When WCaBa2O6 (I4/m, No. 87) is calculated with DFT-r2SCAN, the ΔE_f is -3.07 eV/atom.
When PH3 (P2_13, No. 198) is calculated with r2SCAN+D4, the ΔE_f is -0.02 eV/atom.
When ordered Rb0.5Li0.5PrH3 (P4/nmm, No. 129) is calculated with DFT-PBE, the ΔE_f is -0.42 eV/atom.
We ran r2SCAN+rVV10 on K2LiTlCl6 (Fm-3m) and found that its ΔE_f is -1.73 eV/atom.